DFT results

Q: What does PBEsol give for CuPt-ordered AsGa₂Sb (space group R3m)?
A: The a-axis lattice constant is 4.166 angstrom, the length of lattice vector c is 20.43 angstrom, the ρ is 5.452 g/cm3, the mean distance to the closest neighbouring atom is 2.503 angstrom and the smallest interatomic separation is 2.450 angstrom.

Q: What does PBEsol give for the (101) Pb₂Rh surface (space group I4/mcm) (d_slab = 8.8 Å)?
A: The work function φ is 4.1 eV.

Task: estimate the PBE result for the (001) As₂HfNi₄ surface (space group P4₂/mnm) (d_slab = 9.4 Å).
Answer: γ_surf 1.5 J/m^2

Task: estimate the WC result for TiCrB4 (space group P6/mmm).
Answer: electronic density of states near the Fermi level (within about 0.4 eV) 0.455 states/eV per atom, DOS spin polarization near EF 52.04 % and largest single-site spin moment (m_max) 1.567 μB

Q: What does PBEsol give for the (101̄0) Ru surface (d_slab = 4.7 Å)?
A: The γ_surf is 3.2 J/m^2.

Task: estimate the optB88-vdW result for C₂SiTa (space group R3m) (remark: doubtful: it includes the strain energy of another functional's geometry).
Answer: ΔEf 0.0 eV atom⁻¹

Task: estimate the MACE-MPA-0 (machine-learned potential) result for neutral Bᵢ in Be₅Zr (space group P6/mmm) (Zr-rich case, periodic cell with 54 atoms).
Answer: formation enthalpy 1.9 eV

Task: estimate the PBEsol result for As_Sn (next to 4 Sn) in SiSn (space group R3m) (substituted fraction x = 1/16).
Answer: a-axis lattice constant 4.209 angstrom, length of lattice vector c 41.57 angstrom, average distance from the impurity site to the 4 nearest atoms 2.674 angstrom and atomic volume change ΔΩ/Ω0 -0.904 %